Computed values

## InGaZnO4 (amorphous, low density, 5.53 g/cm³), O atom (bonded to 2 In and 1 Zn; to 3 In and 1 Zn without the defect; 2.39 Å from the defect) at an O vacancy holding one H (charge -1; as H on metal; the missing O was bonded to 3 In and 1 Ga; nearest metals Ga at 2.0 Å, In at 2.2 Å, In at 2.3 Å, In at 2.7 Å and In at 3.0 Å)
HSE06 on r2SCAN geometries results
remark: such values missed their lab check; a learned potential made the glass; metals trap two of the electrons, and in HSE06 such forms are almost never as stable as charge +1
C_Q(¹⁷O): 3.40 MHz

## a 2-atom Mo cluster on α-cristobalite SiO2(101) with 4.9 single silanols per nm², lowest form found, unreacted with the surface
HSE06+D3(BJ)//r2SCAN+rVV10 results
remark: the same calculation in r2SCAN+rVV10 missed its lab check; rests on an intact structure that is metastable against reacting with the surface; the program warned about an electronic state
binding energy per atom relative to isolated adatoms (positive = bound): 1.28 eV
detachment energy of one atom to an isolated adatom: 2.57 eV

## the reaction NH3* → NH2* + H* on Mo(110) precovered with 1.7 (CH3)3CN per nm², 1.75 nm² cell
harmonic transition-state theory on r2SCAN+rVV10//rev-vdW-DF2 results
remark: the same calculation in rev-vdW-DF2 missed its lab check on clean surfaces' barriers; any barrier to entering the layer is left out
log10 of the reactive uptake coefficient at 300 °C, excluding site blocking by the layer: 0.0

## diamond cubic Si (Fd-3m), As on Si's site next to interstitial F, charge +1, spin 1/2, about Cs symmetry, nucleus: Si with 4 Si at 2.34 to 2.35 Å, 5.59 Å from the atom with the most spin
PBEsol on HSE06 geometries results
remark: this charge is never the stable one; probably depends on the cell's size; the isotropic part lacks core polarization
²⁹Si a_iso: -19.1 MHz
anisotropic ²⁹Si hyperfine constant b (A∥ = a + 2b): -0.93 MHz

## hydroxylated m-HfO2(-111) with 2.3 terminal and 2.3 bridging OH groups per nm², band of the O-H stretch of hydrogen-bonded OH bonded to two Hf (3 modes per cell), simulation cell of 1.3 nm²
PBEsol results
remark: such values missed their lab check in r2SCAN+rVV10
intensity-weighted harmonic frequency ΣI_iω_i/ΣI_i: 2682 cm⁻¹

## Ru(0001), with a quarter layer of O in hcp hollows (2×2), F atom (in a molecule with no bond to the surface; bonded to Cl; F-Cl 1.70 Å) of intact adsorbed ClF3, coverage 0.99 per nm²
r2SCAN+rVV10 results
remark: partly dissociated, with a bond stretched by over 18%; at best metastable, as a reacted form is lower
height h above the top non-H atom of the adsorbate-free slab: 3.4 Å

## Si(C6H4O2)2(OH)2²⁻ (aq), octahedral, singlet, ligand bound by 4 phenolic O; ligand, in any protonation state: catecholate
B3LYP-D4/C-PCM with no outer waters results
shortest bond length from Si to the ligand's phenolic O: 1.820 Å
longest bond length from Si to the ligand's phenolic O: 1.854 Å
shortest silicon–hydroxide bond length: 1.746 Å
longest Si–OH bond length: 1.753 Å

## (0001)-oriented β-Si3N4 with surface concentrations of 6.0 × 10¹⁴ NH2/cm² and 6.0 × 10¹⁴ NH/cm², O atom (in C5H7O2, which has no bond to the surface; bonded to C; accepting 3 H bonds from N; one of 2 alike) of reacted acetylacetone (enol) (split into C5H7O2 (with no bond to the surface) and H (on N)), adsorption density 0.67 nm⁻²
PBEsol ΔSCF on r2SCAN+rVV10 geometries results
remark: not checked against measurements; other products may be lower
O 1s CLS w.r.t. the C-bound O site of gas-phase H(acac): -2.61 eV

## gaseous P(NCO)3, name: tris(isocyanato)phosphine
binary-encounter-Bethe (BEB) theory on Hartree-Fock orbitals with an ωB97M-V threshold results
remark: not checked against measurements
total electron-impact ionization cross section at 10 eV: 0.0251 Å²
total electron-impact ionization cross section at 12 eV: 0.292 Å²
total electron-impact ionization cross section at 15 eV: 1.08 Å²
total electron-impact ionization cross section at 20 eV: 3.11 Å²
total electron-impact ionization cross section at 30 eV: 7.53 Å²
total electron-impact ionization cross section at 50 eV: 12.0 Å²

## fluorinated α-Al2O3(0001) with 10.2 F/nm², reaction Al* + 3 F* + 3 Si(CH3)3(OCH3)(g) → Al vacancy + Al(OCH3)3(g) + 3 SiF(CH3)3(g) at a top Al atom (originally bonded to 3 F and 3 O), rebuilt surface geometry, in-plane cell area 1.37 nm²
RPBE//r2SCAN+rVV10 results
remark: r2SCAN+rVV10 missed its lab check on which materials etch; the starting site has a lower form; the surface has many rebuilt forms, and lower ones may exist
energy change of the overall reaction per etched atom: 2.66 eV

## SiClCH3* dissociation into CH3* and SiCl* on Cu(111)
optB88-vdW//rev-vdW-DF2 results
remark: not checked against measurements
surface reaction energy ΔE, each adsorbate in its own cell: 0.91 eV

## wurtzite AlN with a pair of Sc atoms on Al sites at the 180° domain wall on (21-30), kinked IDB*, kink spacing 2½ cells, migrating by kink motion, charge state 0, defect at fractional coordinates (0.333, 0.667, 0) and (-0.667, 0.667, 0) of the nonpolar parent cell, one defect per 82 Å² of wall
HSE06 on r2SCAN+rVV10 geometries results
remark: not checked against measurements
maximum cumulative energy rise as the domain wall passes the defect, easier direction: 1.115 eV
overall activation energy for the domain wall to cross the defect, harder direction: 1.155 eV
ΔE‡ for motion of the undefected domain wall, same area of wall: 1.011 eV

## hydrogenated amorphous SiC with 42 atomic percent hydrogen (simulated as Si40C44H60), reaction Si-CH3 + H2 → Si-H + CH4 of one molecule with one Si-CH3 bond, at one 1.88 Å bond picked for a low transition state and for a low product, with the attacked Si bonded to 2 C and 2 Si, and the leaving C to 3 H and 1 Si at angles of 108°, 109° and 114° to the bond
rev-vdW-DF2 on r2SCAN+rVV10 geometries results
remark: barely checked against measurements; the glass is a bond-switching model; other bonds change too; probably about 0.2 eV too low, to judge by coupled cluster on molecules
relative TS energy ΔE_TS (w.r.t. the gas-phase reactant and guest-free glass): 2.54 eV
barrier height from the molecule's lowest-energy configuration adjacent to the bond: 2.00 eV

## GeH4 adsorbed at the bare (-111) face of monoclinic ZrO2, coverage 0.75 × 10¹⁴ cm⁻², molecular state
r2SCAN+rVV10 results
shortest H(adsorbate)-Zr(surface) bond length: 2.49 Å
largest Δd(Ge-H) on adsorption: 0.015 Å

## (32-51) twin boundary of WC-structured MoP
r2SCAN results
r_max of interstitial sites (site centre to nearest nucleus): 2.27 Å

## YNi4B (P6/mmm), (0001) surface orientation, [11-20] transport direction, no grain boundaries, purely diffuse surface scattering
r2SCAN + a Boltzmann size-effect model results
remark: not checked against measurements; its bulk resistivity comes from a calculation that missed its lab check
resistivity at 295 K for a film thickness of 5 nm: 45.0 μΩ cm
resistivity at 295 K for a film thickness of 10 nm: 37.2 μΩ cm
resistivity at 295 K for a film thickness of 20 nm: 32.9 μΩ cm

## oxygen vacancy in amorphous In–Zn–O (In:Zn = 1:1), N = 162 atoms, sample 6
r2SCAN + transition-state theory results
remark: a learned potential made the glass; not checked against measurements
activation energy of the defect diffusion coefficient, charge +2, 100–400 °C: 1.20 eV
Arrhenius pre-exponential of the diffusivity as log10(D_0 in cm²/s), q = +2, T = 100–400 °C: -2.7

## tungsten (W) (Im-3m), free-standing 1.75 nm thick (100) film, 11 ML thick
r2SCAN results
remark: not checked against measurements
energy per atom relative to the bulk crystal at 0 K: 0.501 eV per atom
(E − E_bulk)/A at 0 K (A the nominal surface area): 4.38 J/m2